LDA predicts that HfRuNiSi2 [Cccm] has an electronic DOS in a window of about ±0.2 eV centered on the Fermi energy of 0.410 states/eV per atom.

r2SCAN predicts that Ni2CoAl4 intermetallic [#123] has an electronic DOS in a window of about ±0.2 eV centered on the Fermi energy of 0.307 states/eV per atom, an electron spin polarization in an energy window around EF of 6.88 %, an isotropic shear modulus μ (Hill approximation) of 90.10 GPa, a Young's modulus (Voigt–Reuss–Hill average) of 224.3 GPa, a second-order elastic constant C11 of 290.1 GPa and a second-order elastic constant C12 of 44.73 GPa.

PBEsol gives YMgAl4 intermetallic [#216] a bulk modulus K of 74 GPa.

HSE06 gives TiAgAl3 [P3m1] an electronic DOS in a window of about ±0.2 eV centered on the Fermi energy of 0.444 states/eV per atom.

PBEsol gives Hg2STe [#26] (on the lattice of Cd2STe) a calculated band-gap energy of 0.00 eV.

PBEsol gives TiMoRu2 intermetallic [#123] (remark: doubtful: the average over energy may be far from the value at the Fermi level itself, and can even change the other way) an electronic DOS in a window of about ±0.2 eV centered on the Fermi energy of 0.749 states/eV per atom.

r2SCAN predicts that Ca4ZnO5 [I4] (remark: doubtful) has a hole conductivity effective mass (directional harmonic mean) of 2.457 mₑ.

PBEsol+DMFT gives BiNi2GaO6 (bismuth nickel gallium oxide) [#146] (-2.4% biaxial strain in the (11-20) plane) a largest persistent d-electron local moment in the paramagnet of 1.772 μB and a maximum equal-time d-shell moment of 1.852 μB.